Computed values

Crystal; Space group; System; Theory; Remark; Result
surface reaction (CH3)3CNH2_ads → CH3C(CH2)(CH3)NH2_ads + H_ads on Ru(0001) with 7.9 × 10¹⁴ cm⁻² of preadsorbed CO; -; supercell area of 1.02 nm²; rev-vdW-DF2; "this method missed its lab check on clean surfaces' barriers; any barrier to entering the layer is left out"; TS energy vs. gas-phase reactant -1.35 eV
bare Si0.5Ge0.5(100) surface, buckled-dimer p(2×2) phase; -; etch step SF4(g) → F (on 1 Si) + SF3 (on 1 Ge) (SF4 breaking its S-F bond), cell area 1.22 nm²; HSE06-D3(BJ)//r2SCAN+rVV10; "its k-points omit Γ, so the gap may be too wide; one random arrangement of the alloy"; "calculated initial thin-slab band gap including surface states 0.92 eV; E_HOMO (slab, before reaction, vs. vacuum) -5.43 eV; vacuum-aligned LUMO level of the starting slab -4.51 eV; calculated thin-slab band gap including surface states with the products adsorbed 1.07 eV"
rutile SnO2; P42/mnm; Au on Sn's site, charge -1, spin 1, about D2h symmetry, nucleus: Au with 6 O at 2.13 to 2.16 Å, part of the defect and with the most spin; r2SCAN on HSE06 geometries; the ground state is unsure; ∫(ρ↑ − ρ↓) dV over the atom's Voronoi cell 0.973 electrons
reaction Cu(dmap)2* → Cu(dmap)* + dmap* on Al-terminated θ-CuAl2(001) precovered with 10.9 O per nm²; -; 1.83 nm² cell, dmap: 1-dimethylamino-2-propoxide; optB88-vdW//rev-vdW-DF2; "the same calculation in rev-vdW-DF2 missed its lab check on clean surfaces' barriers; the layer has a lower arrangement that the search missed; the surface itself rearranges; the layer rearranges into a higher form than its reference, and a lower one may exist"; TS energy vs. gas-phase reactant -4.05 eV
one H2 molecule on free-standing graphene with a divacancy rebuilt as three pentagons and three heptagons; -; -; HSE06-D3(BJ) on r2SCAN+rVV10 geometries; "r2SCAN+rVV10 missed its lab check on the few such cases measured; one such state, which may not be the lowest"; reaction energy for dissociative chemisorption from the gas phase -0.54 eV
gas-phase silylation MoCp2Cl2 + SiH4 → Mo(SiH3)CpCl2 + CpH; -; -; ωB97X-D3(BJ); -; "singlet TS entropy relative to isolated reactants (T = 298 K, p = 1 bar) -149.0 J/(mol K); ΔE_ZPE (singlet TS minus separated reactants) -0.8 kJ/mol"
extra Ca atom in phosphosilicate glass with one P to eight Si; -; charge state 0, averaged over the lowest-energy site in each cell; PBEsol on r2SCAN geometries; "not checked against measurements; the glass is a bond-switching model"; "solution energy with respect to elemental bulk Ca -2.80 eV; solution energy relative to a free calcium atom -4.90 eV"
a-Al3O3N; -; one triplet O2 molecule, most favorable site in one cell, center to nearest glass atom 2.13 Å before insertion, shortest contact after insertion 2.28 Å for O–Al; r2SCAN on r2SCAN+rVV10 geometries; "not checked against measurements; a learned potential made the glass; bonds of the glass change; the search can miss sites where the gas takes an electron or reacts; the gas is partly an ion, which semilocal DFT favours"; solution energy (relative to the free gas, negative if bound) 1.64 eV
bare (-111) surface of monoclinic HfO2; -; "C atom (bonded to 3 H and N; C-N 1.46 Å) of intact adsorbed Sn(NMe2)4, adsorbate coverage of 0.76 per nm²"; HSE06 ΔSCF on r2SCAN+rVV10 geometries; not checked against measurements; XPS chemical shift of C 1s relative to carbon bonded to 3 H and N in gaseous tetrakis(dimethylamino)tin -0.09 eV
WSe2; -; Se primary knock-on atom (PKA), 2H form, one trajectory with 46.9 eV transferred to an atom bound to 3 tungsten atoms, supercell of 150 atoms at 0 K on the r2SCAN+rVV10 lattice, initial momentum approx. 3° off [000-1] and 128° off the direction toward a bonded neighbour, its line passing 0.2 Å from the W site 4.9 Å further on; r2SCAN molecular dynamics; -; "instantaneous KE of the primary recoil (t = 61.81 fs) 3.72 eV; instantaneous KE of the primary recoil (t = 91.16 fs) 2.93 eV; instantaneous KE of the primary recoil (t = 137.36 fs) 1.79 eV; instantaneous KE of the primary recoil (t = 205.96 fs) 3.23 eV; instantaneous KE of the primary recoil (t = 310.37 fs) 0.98 eV; instantaneous KE of the primary recoil (t = 465.27 fs) 0.40 eV"
Sr occupying one Hf site in a monoclinic HfO2(010) stack with Mo(110) top and bottom electrodes and extra O at an areal density of 5.6 nm⁻²; -; interface 1, 2.9 Å from the electrode's outer plane, site bound to 7 O, 9.4×10¹³ /cm²; LAK; one site in one model; "Bader charge transfer from defect to electrode, in electrons gained by the electrode -0.90; Bader partial charge of Sr 1.57 e"
uncovered (111) face of rhodium; -; band of the symmetric Rh-C stretch of CH3 bonded to three Rh (one mode per cell) at the reacting site after the step InMe3 → InMe2* + Me*, 1.0 nm² surface cell; PBEsol; "such values missed their lab check in r2SCAN+rVV10; the product may have lower forms"; harm. freq. 385 cm-1
Ti5Si3; P6_3/mcm, no. 193; Br diffusing interstitially, ∥ [001], fastest axis; RPBE + harmonic transition-state theory on rescaled r2SCAN geometries and vibrations; "not checked against measurements; one saddle of the network is mostly a move of host atoms, with an assumed prefactor"; "log₁₀ D (D in m²/s) at 100 °C -40.5; log₁₀ D (D in m²/s) at 400 °C -25.4; log₁₀ D (D in m²/s) at 800 °C -18.4; apparent activation energy of the diffusion coefficient at 400 °C 2.52 eV; log10 D0 (D0 in m²/s, T = 400 °C) -6.6"
Mo at the Σ3 (112)[1-10] symmetric tilt grain boundary in fcc Cu; -; one solute atom per 0.63 nm²; PBEsol; the same calculation in r2SCAN missed its lab check; min E_seg vs. substitutional solute in bulk Cu (E_seg < 0: segregation favored) -0.22 eV
alpha-quartz SiO2; P3221; Ge on Si's site next to interstitial H, net spin 1 μB at charge 0 and 0 μB at charge -1; HISS; "it has rearranged away from the named sites; one charge is never the lowest (negative U); such values missed their lab check"; "reorganisation energy λ for q = 0, starting at the q = -1 equilibrium geometry 1.70 eV; Huang–Rhys factor in charge state 0, starting from the geometry of charge state -1 46; effective vibrational quantum ħΩ at charge 0 along the generalized coordinate Q between charge states 0 and -1 32 meV; reorganisation energy λ for q = -1, starting at the q = 0 equilibrium geometry 1.99 eV; Huang–Rhys factor in charge state -1, starting from the geometry of charge state 0 52; effective vibrational quantum ħΩ at charge -1 along the generalized coordinate Q between charge states 0 and -1 34 meV"
clean (2×2) adatom-reconstructed Si(111) surface, with rest atoms, after uptake of 15.6 Br atoms/nm²; -; removal of one surface atom as SiBr4(g), 1.53 nm² supercell; rev-vdW-DF2//r2SCAN+rVV10; "not checked against measurements; a rebuilt layer, which a real surface needn't reach; an upper bound"; E_removal (easiest site found, any ligands from the surface) 1.01 eV